First-principles data

r²SCAN+rVV10 run on BaEuHgTe₃ in Cmcm, no. 63 finished: mercury electric field gradient (Vzz) = -10.9 ×10²¹ V/m², EFG asymmetry parameter η at the Hg site = 0.84, Hg quadrupolar coupling constant CQ (absolute value) = 102 MHz, highest-frequency Hg NQR line = 56.4 MHz
r2SCAN meta-GGA run on Ba₃Pt₂In₉ in Immm, no. 71 finished: platinum electric field gradient (Vzz) = 11.5 ×10²¹ V/m², EFG asymmetry parameter η at the Pt site = 0.23
r2SCAN meta-GGA run on EuPtSn in Pnma, no. 62 finished: platinum electric field gradient (Vzz) = 18.7 ×10²¹ V/m², EFG asymmetry parameter η at the Pt site = 0.29
r²SCAN+rVV10 run on Ag₂HgGeTe₂Se₂ in C2, no. 5 finished: mercury electric field gradient (Vzz) = 21.4 ×10²¹ V/m², EFG asymmetry parameter η at the Hg site = 0.79, Hg quadrupolar coupling constant CQ (absolute value) = 200 MHz, highest-frequency Hg NQR line = 110 MHz
r2SCAN meta-GGA run on SrPtAl₄ in Cmcm, no. 63 finished: platinum electric field gradient (Vzz) = 5.59 ×10²¹ V/m², EFG asymmetry parameter η at the Pt site = 0.82
r2SCAN meta-GGA run on Ni3PtSi4 in Pmm2 finished: platinum electric field gradient (Vzz) = -15.9 ×10²¹ V/m², EFG asymmetry parameter η at the Pt site = 0.03
r2SCAN meta-GGA run on Zr₃IrCu₂ in Cmmm, no. 65 finished: iridium electric field gradient (Vzz) = 11.5 ×10²¹ V/m², EFG asymmetry parameter η at the Ir site = 0.53, Ir quadrupolar coupling constant CQ (absolute value) = 228 MHz, highest-frequency Ir NQR line = 119 MHz
r2SCAN meta-GGA run on Y₃Co₂Au in P4/mmm, no. 123 finished: gold electric field gradient (Vzz) = -20.4 ×10²¹ V/m², EFG asymmetry parameter η at the Au site = 0.00
r2SCAN meta-GGA run on Hf₃Ru₂Pt in P4/mmm, no. 123 finished: platinum electric field gradient (Vzz) = -2.97 ×10²¹ V/m², EFG asymmetry parameter η at the Pt site = 0.00
r2SCAN meta-GGA run on HfTi4Os in C2/m finished: hafnium electric field gradient (Vzz) = 16.6 ×10²¹ V/m², EFG asymmetry parameter η at the Hf site = 0.56, Hf quadrupolar coupling constant CQ (absolute value) = 1351 MHz, highest-frequency Hf NQR line = 280 MHz, osmium electric field gradient (Vzz) = -7.99 ×10²¹ V/m², EFG asymmetry parameter η at the Os site = 0.44
r²SCAN+rVV10 run on HgGaCl₄ in P1̄, no. 2 finished: mercury electric field gradient (Vzz) = -41.4 ×10²¹ V/m², EFG asymmetry parameter η at the Hg site = 0.25, Hg quadrupolar coupling constant CQ (absolute value) = 387 MHz, highest-frequency Hg NQR line = 196 MHz
r2SCAN meta-GGA run on Rb₂AuGaH₆ in Cm, no. 8 finished: gold electric field gradient (Vzz) = -101 ×10²¹ V/m², EFG asymmetry parameter η at the Au site = 0.02
r2SCAN meta-GGA run on NpOsSi in Pnma, no. 62 finished: osmium electric field gradient (Vzz) = 9.92 ×10²¹ V/m², EFG asymmetry parameter η at the Os site = 0.34, Os quadrupolar coupling constant CQ (absolute value) = 206 MHz, highest-frequency Os NQR line = 105 MHz
r2SCAN meta-GGA run on Nb3Fe8Ir in P3m1 finished: iridium electric field gradient (Vzz) = -1.71 ×10²¹ V/m², EFG asymmetry parameter η at the Ir site = 0.00, Ir quadrupolar coupling constant CQ (absolute value) = 33.7 MHz, highest-frequency Ir NQR line = 16.9 MHz
r2SCAN meta-GGA run on MgVPt₂ in P4/mmm, no. 123 finished: platinum electric field gradient (Vzz) = 11.8 ×10²¹ V/m², EFG asymmetry parameter η at the Pt site = 0.38
r2SCAN meta-GGA run on Nb₂Ru₅Ir in Pbam, no. 55 finished: iridium electric field gradient (Vzz) = -4.41 ×10²¹ V/m², EFG asymmetry parameter η at the Ir site = 0.32
r2SCAN meta-GGA run on CaAuZn₁₁ in C2/m, no. 12 finished: gold electric field gradient (Vzz) = -2.90 ×10²¹ V/m², EFG asymmetry parameter η at the Au site = 0.35
r2SCAN meta-GGA run on NiRhIrPd in P4mm finished: iridium electric field gradient (Vzz) = 2.02 ×10²¹ V/m², EFG asymmetry parameter η at the Ir site = 0.00, Ir quadrupolar coupling constant CQ (absolute value) = 39.9 MHz, highest-frequency Ir NQR line = 20.0 MHz
r2SCAN meta-GGA run on Cs₄OsO₆ in R3̄c, no. 167 finished: osmium electric field gradient (Vzz) = -2.10 ×10²¹ V/m², EFG asymmetry parameter η at the Os site = 0.00, Os quadrupolar coupling constant CQ (absolute value) = 43.7 MHz, highest-frequency Os NQR line = 21.9 MHz
r2SCAN meta-GGA run on Mg₅PtIn in P4/mmm, no. 123 finished: platinum electric field gradient (Vzz) = 2.49 ×10²¹ V/m², EFG asymmetry parameter η at the Pt site = 0.00
r2SCAN meta-GGA run on Mg8Ir2Bi3 in Cmmm finished: iridium electric field gradient (Vzz) = 8.05 ×10²¹ V/m², EFG asymmetry parameter η at the Ir site = 0.06, Ir quadrupolar coupling constant CQ (absolute value) = 159 MHz, highest-frequency Ir NQR line = 79.5 MHz
r2SCAN meta-GGA run on Mg₂IrIn in P6₃/mmc, no. 194 finished: iridium electric field gradient (Vzz) = 7.05 ×10²¹ V/m², EFG asymmetry parameter η at the Ir site = 0.00
r²SCAN+rVV10 run on IrSb₃S₆ in P2₁/m, no. 11 finished: iridium electric field gradient (Vzz) = -12.4 ×10²¹ V/m², EFG asymmetry parameter η at the Ir site = 0.81, Ir quadrupolar coupling constant CQ (absolute value) = 244 MHz, highest-frequency Ir NQR line = 135 MHz
r2SCAN meta-GGA run on RuIrS₄ in P2₁/c, no. 14 finished: iridium electric field gradient (Vzz) = 5.54 ×10²¹ V/m², EFG asymmetry parameter η at the Ir site = 0.54